Y3InN2 (yttrium indium nitride) (P6_3/mmc), (10-10) slab by DFT (r2SCAN) -> surface energy per unit area 1.08 J m⁻²
Ba3Pt7B2 (barium platinum boride) (R-3m), (10-14) slab by DFT (r2SCAN) -> surface energy per unit area 0.79 J m⁻²
Ba3CaGa3 (P63/mmc), (11-20) surface by DFT (r2SCAN) -> surface energy per unit area 0.57 J m⁻²
ZrMo7 intermetallic (Im-3m), (110) slab by DFT (r2SCAN) -> surface energy per unit area 2.76 J m⁻²
(101) ordered Mg0.25Cd0.25Zn0.5Te surface (I-4) by DFT (r2SCAN) -> surface energy per unit area 0.48 J m⁻²
(001) ScBi2S4Br surface (C2/m) by r²SCAN+rVV10 -> surface energy per unit area 0.36 J m⁻²
AlHf4N3 (aluminum hafnium nitride) (P6_3/mmc), (10-12) slab by DFT (r2SCAN) -> surface energy per unit area 2.10 J m⁻²
Ta2Si (I4/mcm), (101) surface by DFT (r2SCAN) -> surface energy per unit area 2.78 J m⁻²
Zr6FeGa2 intermetallic (P-62m), (10-10) slab by DFT (r2SCAN) -> surface energy per unit area 1.73 J m⁻²
ZnTiNb2O8 (zinc titanium niobium oxide) (P2), (111) slab by DFT (r2SCAN) -> surface energy per unit area 1.11 J m⁻²
YPd5Al2 intermetallic (I4/mmm), (114) slab by r²SCAN+rVV10 -> surface energy per unit area 1.84 J m⁻²
Ca2YIr4Ge4 (calcium yttrium iridium germanide) (I-42m), (211) slab by DFT (r2SCAN) -> surface energy per unit area 1.40 J m⁻²
Ga2Se5 (gallium selenide) (C2/m), (20-1) slab by DFT (r2SCAN) -> surface energy per unit area 0.04 J m⁻²
MgGa2SnAs4 (magnesium gallium tin arsenide) (I-42m), (103) slab by r²SCAN+rVV10 -> surface energy per unit area 0.82 J m⁻²
SmTi4N6 (samarium titanium nitride) (Cmcm), (130) slab by DFT (r2SCAN) -> surface energy per unit area 1.29 J m⁻²
MnFe4 (Fmmm), (010) surface by DFT (r2SCAN) -> surface energy per unit area 2.06 J m⁻²
HfTaB2 (hafnium tantalum boride) (Amm2), (013) slab by DFT (r2SCAN) -> surface energy per unit area 3.11 J m⁻²
NaAg3Ga2 (P6/mmm), (11-21) surface by DFT (r2SCAN) -> surface energy per unit area 0.74 J m⁻²
(010) Na3GeTe3 surface (P2_1/c) by DFT (r2SCAN) -> surface energy per unit area 0.19 J m⁻²
Mo7Tc intermetallic (P4/mmm), (211) slab by DFT (r2SCAN) -> surface energy per unit area 3.20 J m⁻²
NbBr4 (niobium bromide) (C2/m), (001) slab by r²SCAN+rVV10 -> surface energy per unit area 0.12 J m⁻²
HfTiN (hafnium titanium nitride) (Cmmm), (130) slab by DFT (r2SCAN) -> surface energy per unit area 2.32 J m⁻²
TbCdSn intermetallic (P6_3/mmc), (10-14) slab by DFT (r2SCAN) -> surface energy per unit area 0.96 J m⁻²
SrMgF4 (strontium magnesium fluoride) (Cmc2_1), (010) slab by DFT (r2SCAN) -> surface energy per unit area 0.46 J m⁻²
(331) ordered InSb0.875As0.125 surface (F-43m) by DFT (r2SCAN) -> surface energy per unit area 0.56 J m⁻²
BaMg5Al2 intermetallic (Immm), (010) slab by DFT (r2SCAN) -> surface energy per unit area 0.73 J m⁻²
Sc2Hf3Ge4 (scandium hafnium germanide) (Pnma), (100) slab by DFT (r2SCAN) -> surface energy per unit area 1.62 J m⁻²
(001) MnP-type PtGe surface by r²SCAN+rVV10 -> surface energy per unit area 1.40 J m⁻²
(010) GaAgTeSe surface (Cc) by r²SCAN+rVV10 -> surface energy per unit area 0.41 J m⁻²
Cs2Hf3Se6 (cesium hafnium selenide) (C2/m), (10-1) slab by r²SCAN+rVV10 -> surface energy per unit area 0.38 J m⁻²
Cu2MgSnTe4 (copper magnesium tin telluride) (I-4), (211) slab by r²SCAN+rVV10 -> surface energy per unit area 0.52 J m⁻²
(103) anti-ThCr2Si2-type BiLa2O2 surface by DFT (r2SCAN) -> surface energy per unit area 0.72 J m⁻²